Calculated properties

1. NaCuSn₂F₁₀·2H₂O (P1), (110) facet: r2SCAN (remark: perhaps lowered by a distortion) surface energy per unit area 0.25 J/m2
2. Hf₂N₂Te (Cmc2₁): HSE06 E_form -1.34 eV atom⁻¹
3. Ca₄Ni₃CoSi₈O₂₄ (P2): r2SCAN+U elastic shear modulus 68 GPa, modulus of elasticity 172 GPa
4. B₂Te₃S₆ (R3̄c): r2SCAN crystallographic density D_x 2.96 g/cm³, signed distance to the hull of all other phases (positive above) 135 meV/atom, cohesive energy of the solid 3.47 eV atom⁻¹
5. (H₃O)Fe₂O(AsF₆)₄F (Pmc2₁): the RPA on the spins' coupling (on r2SCAN+U's orbitals) E_AFM − E_FM (RPA) -208 meV per magnetic atom
6. Hf₄CoPd₅Sn₄ (P4̄2m): PBEsol E_form -0.62 eV atom⁻¹
7. La₂Mg₂Te₅ (Pmc2₁): r2SCAN+rVV10 crystallographic density D_x 5.25 g/cm³, signed distance to the hull of all other phases (positive above) 43 meV/atom, cohesive energy of the solid 4.20 eV atom⁻¹
8. NiSiB₂O₆ (C2/c): r2SCAN+U magnetic moment per atom 0.00 μB per atom
9. Sm₂MoMn₂FeGe₄ (P4̄m2), (102) facet: r2SCAN surface energy per unit area 1.48 J/m2
10. CoPd₂CuGe₂ (C2/m): r2SCAN magnetic moment per atom 0.00 μB per atom
11. MnBe₃ (I4/mmm): r2SCAN (remark: the magnetic order is undecided) magnetic moment per atom 0.06 μB per atom
12. Ba₃NiTe₄ (Cmcm): r2SCAN atomic volume 38.6 A^3/atom
13. Co₃In (Cmcm): r2SCAN magnetic moment per atom 0.00 μB per atom
14. CuHfVO₅ (Pnma): r2SCAN magnetic moment per atom 0.00 μB per atom
15. RhHfO₂(BO₃) (Pc): r2SCAN E_form -2.50 eV atom⁻¹
16. CsAgI₂ (C2/c), (010) facet: r2SCAN surface energy per unit area 0.06 J/m2
17. Ca₂TiVN₄ (P4mm), double counting: following, bands: r2scan, kelvin: 600: r2SCAN+DMFT at 600 K relative DMFT spectral weight of the magnetic ions at the poorer gap edge (taken as 0 for no gap or a gap set by a wide band) 0.00 %
18. NbV₂Ga (Fm3̄m), (110) facet: r2SCAN work function Φ 4.37 eV
19. Cu₄CrSe₅ (P3̄m1): r2SCAN+rVV10 (remark: the magnetic order is undecided) magnetic moment per atom 0.28 μB per atom
20. Mn₃SiB (Pm3̄m), (110) facet: r2SCAN (remark: perhaps lowered by a distortion) surface energy per unit area 1.26 J/m2
21. Ti2VRu6SnGe2 (I4/mmm): PBEsol bulk modulus K 246 GPa
22. SrAg3GaSe4 (Pca21): r2SCAN atomic volume 25.9 A^3/atom
23. Ca₂As₂O₇ (Imma): r2SCAN crystallographic density D_x 4.75 g/cm³, signed distance to the hull of all other phases (positive above) 115 meV/atom, cohesive energy of the solid 4.87 eV atom⁻¹
24. NiWSiO₆ (P2₁): r2SCAN+U atomic volume 11.4 A^3/atom
25. SnSiSe₃ (Cc): rev-vdW-DF2 magnetic moment per atom 0.00 μB per atom
26. AuSiNS (I4/mmm): r2SCAN+rVV10 atomic volume 14.1 A^3/atom
27. Ca₂Fe₂O₇ (Fd3̄m): r2SCAN magnetic moment per atom 0.54 μB per atom
28. Sr3Y2Si3 (Cmce): r2SCAN (remark: the magnetic order is undecided) magnetic moment per atom 0.10 μB per atom
29. Y₄MgFe (F4̄3m), double counting: fixed, bands: r2scan, kelvin: 600: r2SCAN+DMFT at 600 K with a fixed double counting, paramagnetic DMFT gap in the paramagnetic phase 0.0 eV, DFT+DMFT mass enhancement factor 1.16, linear specific-heat coefficient γ (DMFT, per f.u.) 24.4 mJ/(mol K²), maximum persistent local moment μ_loc (one Cartesian component, paramagnetic DMFT) 0.53 μ_B, largest unscreened (instantaneous) local moment along one axis within DMFT 1.84 μ_B
30. Fe4SnSe3S2 (P1): r2SCAN+rVV10 crystallographic density D_x 4.81 g/cm³, signed distance to the hull of all other phases (positive above) 22 meV/atom, cohesive energy of the solid 4.18 eV atom⁻¹
31. TiSeF₈ (P2₁/c): r2SCAN+rVV10 magnetic moment per atom 0.00 μB per atom
32. BaZn₂S₃ (Pmmm): r2SCAN E_form -1.25 eV atom⁻¹